First-principles data

Compound, System, Functional, d_min(N-Cu) at the N solute [Å], net Bader charge of the N solute [e], Voronoi cell volume of the N solute [Å³]
N at the Σ9 (114)[1-10] symmetric tilt grain boundary in fcc Cu, "most stable site, one solute atom per 1.08 nm²", r2SCAN meta-GGA, 1.93, -1.23, 7.5